Crystal & Case & Theory & Shortest central atom–ligand distance d(Cr–C) [Å] & Longest centre–ligand distance r$_{max}$(Cr–C) [Å] & C-Cr-C bond angle [°] & C-Cr-C6H6 angle [degrees] \\
\hline
gaseous Cr(C6H6)(CO)2⁻ & doublet, anion of: (benzene)dicarbonylchromium & ωB97X-D3(BJ) & 1.833 & 2.166 & 85 & 135 \\